Calculated properties

* CaN2 (I4/mmm): r²SCAN cell volume per atom 12.6 Å³/atom
* BiSbSe2Te (P21/m): rVV10 cell volume per atom 31.1 Å³/atom
* A15 GaV3: mBEEF cell volume per atom 13.3 Å³/atom
* rhombohedral GaInMgO4 (R3m), -2% biaxial strain in the (0001) plane: GGA-PBEsol cell volume per atom 11.4 Å³/atom
* trigonal Al5InN6 (P31m): r2SCAN+D3(BJ) cell volume per atom 11.0 Å³/atom
* tetragonal BrCl3Cs2Sn (I4mm): AM05 cell volume per atom 39.5 Å³/atom
* rhombohedral Nb2W5 (R-3m), +1% biaxial strain in the (0001) plane: AM05 cell volume per atom 16.2 Å³/atom
* tetragonal IrMoSr (P4/nmm): HSE cell volume per atom 24.1 Å³/atom
* orthorhombic AgRu (Pmma): HSE cell volume per atom 15.8 Å³/atom
* orthorhombic AsBe4Na4P3 (Imm2): DFT-LDA cell volume per atom 16.6 Å³/atom
* Zn5S2Se2Te (R3m), +3% biaxial strain in the (10-10) plane: GGA-PBEsol cell volume per atom 22.9 Å³/atom
* HfZr2VN4 (P2/m): r²SCAN cell volume per atom 11.4 Å³/atom
* tetragonal F4H2InK (I422): GGA-PBEsol cell volume per atom 14.2 Å³/atom
* trigonal BiITe (P3m1): r2SCAN+rVV10 cell volume per atom 38.6 Å³/atom
* trigonal AgF6GeTl (P312): SevenNet-0 (machine-learned potential) cell volume per atom 19.1 Å³/atom
* tetragonal As5BGa2In2 (I-4m2): PET-OMAD-S (machine-learned potential) cell volume per atom 22.7 Å³/atom